HSE predicts that Bi_Nb in Ba2LaNbO6 (space group C2/m) (1 out of 4) has a computed widest gap near the Fermi level of 4.074 eV and a computed gap between filled and empty levels of 4.074 eV.
GGA-PBEsol predicts that Hf2ZrPt3Al3 (space group Amm2) (remark: doubtful: the cells may differ in a second way, such as a distortion that only some of them made, so their differences needn't come from the stated change) has a density of states within about 0.4 eV of the Fermi level of 0.578 states/eV per atom.